Simulation summary

Compound & Theory & Remark & Result \\
\hline
single O-for-Se substitution in a freestanding 2H-WSe$_2$ monolayer strained in plane to ε$_{xx}$ = ε$_{yy}$ = +4% & rev-vdW-DF2 & not checked against measurements & formation energy for charge state q = 0, with μ_Se from solid Se and the other species referenced to O$_2$ gas -1.25 eV \\
substitutional V on the W site next to a vacancy of S in a freestanding 2H-WS$_2$ monolayer & HSE06 & a hybrid suits the metal reservoir poorly; not checked against measurements & formation energy when neutral (from bcc V, bcc W and α-S) 2.89 eV \\
F-for-S substitution in a freestanding 2H-phase MoS$_2$ monolayer & r²SCAN+rVV10 & a lower bound, as the guest's own compounds aren't counted; not checked against measurements & neutral-state formation energy, Mo-rich, relative to F$_2$ gas for F -2.04 eV; neutral-state formation energy, S-rich, relative to F$_2$ gas for F -0.65 eV \\
Rh-for-Mo substitution in a freestanding 2H-phase MoSe$_2$ monolayer & HSE06 & a hybrid suits the metal reservoir poorly; not checked against measurements & neutral defect formation energy E$_f$ with respect to fcc rhodium and bcc molybdenum 2.82 eV \\